Formula; Method; E_bind [eV]
lone Sn in HfO2, 5 nm on 3 nm of SiO2; HSE06; 0.000